First-principles data

According to r²SCAN+rVV10, C4H5IN4O2 (P-1, No. 2) has a compression modulus of 15 GPa.

According to r²SCAN, Cu4GeP8 (I41/a, No. 88) has an E(VB) − E(VB−1) of 0.00 eV.

According to r²SCAN+rVV10, BaCuSnSe3 (P21/m, No. 11) has a calculated band gap in the presence of spin-orbit coupling of 0.00 eV.

According to HSE06, Cu4NiSe4 (I-42m, No. 121) has a max abs(m) in Ni atomic spheres of 1.29 μB.